formula	symmetry	case	functional	volume [Å³ per atom]
lutetium scandium indium oxide Lu2ScInO	P4/mmm	-	PBEsol	19
AgHg2InS4	I-42m	+1% uniaxial strain along [001]	PET-MAD-S 1.6 (machine-learned potential)	25